DFT results

r2SCAN predicts that Rb2Th(BO3)2 (R-3m, No. 166) has a ⟨q_Bader⟩(Rb) of 0.86 e, a ⟨q_Bader⟩(Th) of 2.83 e, a ⟨q_Bader⟩(B) of 2.41 e and a ⟨q_Bader⟩(O) of -1.56 e.